When the Sb-doped (10-12)[1-210] symmetric tilt GB in hcp Ru (area per solute atom of 0.69 nm²) is calculated with DFT (PBEsol) (remark: only its sign in r2SCAN was checked against measurements), the Rice-Wang change in cleavage work per impurity atom (negative when embrittling), impurity at its minimum-energy site on either cleaved surface is -3.12 eV. We ran BEEF-vdW on rescaled rev-vdW-DF2 geometries on substitutional Zr at the Co site 3.0 Å below the Co/Si-terminated CoSi(100) surface (remark: the same calculation in rev-vdW-DF2 missed its lab check on pure metals; the clean slab may be magnetic) and found that its formation energy of substitutional Zr on the Co site, referenced to solid Zr and ferromagnetic solid Co is 1.78 eV. We ran RPBE//rev-vdW-DF2 on the reaction Co(iPr-dad)2* → Co(iPr-dad)* + iPr-dad* on Si-terminated CoSi2(111) precovered with 16.1 Si per nm² (1.49 nm² cell, iPr-dad: 1,4-diisopropyl-1,4-diazabutadiene) (remark: the surface itself rearranges; only an estimate, as no saddle converged) and found that its transition-state energy referenced to the vapor-phase reactant is 2.40 eV. We ran ωB97M-V//ωB97X-D3(BJ) on the gas-phase dissociative electron attachment e⁻ + Ti(NMe2)3(O2CH) → Ti(NMe2)3 + O2CH⁻ (remark: not checked against measurements) and found that its thermochemical threshold at 0 K is 1.44 eV. We ran r2SCAN meta-GGA on an additional Br atom in a-Ti37Al27C36 (average over simulation cells) (remark: not checked against measurements; a most stable site has a host atom moved to another place, and a lower one may have been missed; a site's energy may be too low, if the glass itself settled; the glass itself settled at a site, which makes this unsure; a learned potential made the glass) and found that its zero-point correction to the solution energy at the most stable site from Br2 gas is 0.02 eV. When an O atom (bonded to 1 In and 2 Zn; 2.74 Å from the defect) at interstitial H (charge +1; as a hydroxyl; nearest metals In at 2.4 Å, Zn at 2.4 Å, In at 2.7 Å, Zn at 2.7 Å and In at 2.7 Å) in a-InZnO (In:Zn = 1:1) is calculated with LAK on r2SCAN geometries (remark: such values missed their lab check; a learned potential made the glass), the ¹⁷O quadrupolar coupling constant C_Q is 2.03 MHz. We ran HSE06 hybrid DFT on the Hf–Mg complex (Hf(Si)–Mg(Si)) in beta-silicon nitride (total magnetic moment 1 μB for q = -1 and 0 μB for q = -2) (remark: such values missed their lab check) and found that its emission bandwidth at 0 K for electron capture by a center of charge -1 is 0.58 eV and its FWHM at 0 K of the luminescence from hole capture by a centre of charge -2 is 0.52 eV. We ran r2SCAN meta-GGA on an extra Sn atom in amorphous SiO2 with one OH group to six Si (charge +2, Fermi level at mid-gap, mean over cells' lowest sites) (remark: not checked against measurements; the glass is a bond-switching model) and found that its solution energy relative to bulk Sn is 2.08 eV and its solution energy relative to a free Sn atom is -1.04 eV. We ran ωB97X-D3(BJ) on the gas-phase abstraction Cu(P(CH3)3)Cp + Cl → Cu(P(CH2)(CH3)2)Cp + HCl and found that its S(TS) − S(separated reactants) at 298 K and 1 bar on the doublet spin surface is -116.1 J/(mol K) and its ZPE contribution to ΔH‡ relative to the separated reactants on the doublet surface is -17.5 kJ mol⁻¹. When an O atom (bonded to 2 In and 2 Zn; 2.87 Å from the defect) at interstitial H (charge -1; as a hydroxyl; nearest metals Zn at 2.5 Å, Zn at 2.6 Å, In at 2.7 Å, In at 2.8 Å and In at 2.9 Å) in a-InZnO (In:Zn = 2:1) is calculated with HSE06 on r2SCAN geometries (remark: such values missed their lab check; a learned potential made the glass; metals trap two of the electrons, and in HSE06 such forms are almost never as stable as charge +1; includes a lasting rearrangement of the glass), the ¹⁷O quadrupolar coupling constant C_Q is 2.20 MHz. We ran rev-vdW-DF2 on SiH2I2 on NiSi(111) with mixed Ni/Si termination and a dmap precoverage of 1.9 per nm² (1.54 nm² cell, dmap: 1-dimethylamino-2-propoxide) (remark: this method missed its lab check on clean surfaces; the layer has a lower arrangement that the search missed) and found that its binding energy to the surface (negative if bound) is -0.87 eV. When the reaction SiCl4(g) → SiCl3* + Cl* (dissociative adsorption) at two neighbouring top atoms (bare Si and bare Si) on otherwise H-covered 4H-SiC(0001) (0.98 nm² cell) is calculated with r2SCAN+rVV10 (remark: not checked against measurements; its electronic state is in doubt), the overall reaction energy, from the separated reactants to the product is -2.66 eV.